DFT results

Compound & Space group & Functional & Formation energy [eV atom⁻¹] \\
\hline
Pd$_{9}$CdIn$_{2}$ & No. 164 & MS-B86bl & -0.4 \\